Simulation summary

* Hf₃Zr₄C₂N₅ [No. 107]: DFT-PBEsol calculated VBM–CBM gap 0.00 eV
* ScCu [No. 221], lattice fixed to that of ScAg: DFT (r2SCAN) elastic stiffness coefficient c44 31.20 GPa, Poisson's ratio from the Hill-averaged bulk and shear moduli 0.212, longitudinal wave speed c_L in a polycrystal 4.351 km s⁻¹, transverse elastic wave velocity in the polycrystal 2.631 km s⁻¹, Debye temperature from elastic wave velocities 318.9 K